DFT results

Task: estimate the GAM result for Sb substituting for P (site 1 of 2) in ZnP2 (Pna21) (1 in 16).
Answer: theoretical width of the largest electronic gap close to EF 1.391 eV and theoretical electronic gap between occupied and empty levels 1.391 eV
Experiment gives undoped ZnP2 (black modification (type 2)) a band gap of 1.6 eV (single crystal, 2 K, from C exciton series, E parallel to c).

Q: What does r2SCAN give for Co₅Ni₆Cu (Cmmm)?
A: The average DOS within approximately ±0.4 eV of the Fermi level is 0.837 states/eV per atom, the spin polarization near EF is -68.91 % and the largest on-site spin moment is 2.006 Bohr magnetons.

Task: estimate the BEEF-vdW result for W_Ta (15-fold site) in μ-Ta₇Ni₆ (1 in 28) (remark: doubtful: it includes the strain energy of another functional's geometry).
Answer: substitution energy E_sub 0.50 eV

Task: estimate the r²SCAN+SOC result for neutral Ir_Al in Hf₃IrAu₂Al₃ (P31m) (27-atom cell).
Answer: average DOS within approximately ±0.4 eV of the Fermi level 0.532 states/eV per atom

Q: What does HSE06 give for a (110)-oriented surface of VWSn (I4/mmm) (4.5 Å film)?
A: The average DOS within approximately ±0.2 eV of the Fermi level is 0.428 states/eV per atom, the spin polarization near EF is -55.63 % and the largest on-site spin moment is 1.762 Bohr magnetons.

Q: What does r²SCAN+rVV10 give for the (100) surface of Cu2ZnO3 (Pmmn) (3.9 Å film)?
A: The E_vac − E_CBM is 5.30 eV.

Q: What does PBEsol give for Zr₂IrCo₃ (R3̄m)?
A: The length of lattice vector a is 4.862 angstrom and the c-axis lattice parameter is 12.30 angstrom.

Q: What does EAM (force field) give for a (110)-oriented surface of Pd₂Au₂Cu (C2/m) (10.6 Å film)?
A: The specific surface energy is 1.54 J/m2.

Task: estimate the r2SCAN result for C_N (site 1 of 3) in InGa₅N₃As₃ (P3m1) (1 in 12) (remark: doubtful: the moment doesn't fit the electron count, so bands are partly filled on this k-mesh).
Answer: total spin magnetic moment of the cell 0.825 Bohr magnetons and largest on-site spin moment 0.086 Bohr magnetons

Task: estimate the PBEsol result for Sn₂GeSi (Pm).
Answer: bulk modulus 56 GPa

Q: What does HSE06 give for a neutral Cu interstitial in RbLiTeCl6 (P312) (27-atom cell) (remark: doubtful: the cell, or its vacuum, may be too small for this result)?
A: The theoretical width of the largest electronic gap close to EF is 1.513 eV and the theoretical electronic gap between occupied and empty levels is 0.000 eV.

Q: What does r²SCAN+rVV10 give for Mg_Cu in Cu₂GeS₃ (Imm2) (1 in 10)?
A: The average DOS within approximately ±0.4 eV of the Fermi level is 0.120 states/eV per atom.

Q: What does PET-OMat-S (machine-learned potential) give for neutral Si_Ni in Hf₂NiSi₃ (Fmmm) (36-atom cell, from the pure elements)?
A: The formation energy is 2.94 eV.

Q: What does r2SCAN give for neutral V_Tl in Tl₃BO₃ (P6₃/m) (28-atom cell, from the pure elements)?
A: The formation energy is 1.71 eV.

Q: What does HSE06 give for a neutral N interstitial in Sc5In3N8 (Fmm2) (48-atom cell)?
A: The theoretical width of the largest electronic gap close to EF is 1.568 eV, the theoretical electronic gap between occupied and empty levels is 1.568 eV, the total spin magnetic moment of the cell is 1 Bohr magnetons and the largest on-site spin moment is 0.215 Bohr magnetons.

Q: What does PBEsol give for Hf₃Rh₂Al₃ (P6̄2m)?
A: The average DOS within approximately ±0.4 eV of the Fermi level is 0.512 states/eV per atom.

Q: What does HSE06 give for a neutral B interstitial in PtCo7Si3Ge (Pm) (24-atom cell)?
A: The average DOS within approximately ±0.4 eV of the Fermi level is 0.221 states/eV per atom, the spin polarization near EF is 8.19 %, the total spin magnetic moment of the cell is 14.98 Bohr magnetons and the largest on-site spin moment is 1.650 Bohr magnetons.

Task: estimate the PET-OMAD-S (machine-learned potential) result for neutral V_W in Ta₅WAl₂C₄ (P3̄m1) (48-atom cell, from the pure elements).
Answer: formation energy 1.79 eV

Task: estimate the r2SCAN result for neutral v_Ti in TiVCrMn (F4̄3m) (32-atom cell).
Answer: average DOS within approximately ±0.4 eV of the Fermi level 1.095 states/eV per atom

Task: estimate the WC result for Y substituting for Hf in tetragonal SrHfO3 (I4/mcm) (1 in 6).
Answer: total spin magnetic moment of the cell 1 Bohr magnetons

Q: What does HSE06 give for Mo₂V₂STe₇ (P3m1)?
A: The average DOS within approximately ±0.4 eV of the Fermi level is 0.266 states/eV per atom, the spin polarization near EF is 11.03 % and the largest on-site spin moment is 1.706 Bohr magnetons.

Task: estimate the HSE12 result for a slab model of the (010) surface of SrSn₂Se₃ (about 11 Å thick (on the ordered crystal's own axes)).
Answer: E_vac − E_CBM 3.32 eV

Q: What does PBEsol give for neutral V_Mo (next to 8 Mo) in TiTa₂Mo₅ (I4/mmm) (32-atom cell, from the pure elements)?
A: The formation energy is 4.50 eV.

Task: estimate the SevenNet-0 (machine-learned potential) result for Pb₃TiO₅ (P2₁).
Answer: E_form -1.82 eV atom⁻¹

Q: What does GAM give for neutral V_Sn (site 2 of 3) in InAuNiSn (P3m1) (36-atom cell)?
A: The average DOS within approximately ±0.4 eV of the Fermi level is 0.454 states/eV per atom.

Q: What does HSE06 give for a (001)-oriented surface of Ge₂Si (P2/m) (9.7 Å film, hydrogen-capped)?
A: The theoretical Eg^dir is 1.631 eV and the γ (relative to bulk and molecular H₂) is 0.231 J/m2.

Task: estimate the HSE06 result for a (100)-oriented surface of Co₃Pt₄Ni (I4/mmm) (3.8 Å film).
Answer: workfunction 5.07 eV

Q: What does LDA give for Mn_Ti in Ti₂V₃Fe (R3̄m) (1 in 8)?
A: The average DOS within approximately ±0.4 eV of the Fermi level is 0.991 states/eV per atom, the spin polarization near EF is 6.92 % and the largest on-site spin moment is 1.597 Bohr magnetons.

Task: estimate the r²SCAN+SOC result for Hf4NbMoC5N (P1) (remark: doubtful: it includes the strain energy of another functional's geometry).
Answer: excess enthalpy over a mechanical mixture of Amm2 Hf₄NbMoN₆ and Amm2 Hf₄NbMoC₆ -3.537 meV/atom

Q: What does PBEsol+U give for a (001)-oriented surface of NaFeGe₂O₆ pyroxene (10.5 Å film) (remark: not the ground state)?
A: The net magnetic moment μ is 0.50 Bohr magnetons per atom.

Q: What does r²SCAN+D3(BJ) give for a (100)-oriented surface of GaAl₄P₄As (Imm2) (3.9 Å film)?
A: The ionisation energy is 6.15 eV.

Task: estimate the HISS result for Ag14GaSn (Amm2).
Answer: average DOS within approximately ±0.4 eV of the Fermi level 0.231 states/eV per atom